Computed values

| Crystal | Symmetry | Functional | Mean Bader charge (Sc) [e] | Mean Bader charge (Ag) [e] | Mean Bader charge (Ga) [e] |
|---|---|---|---|---|---|
| Sc6AgGa5 | Cmmm | r²SCAN | 1.42 | -1.26 | -1.45 |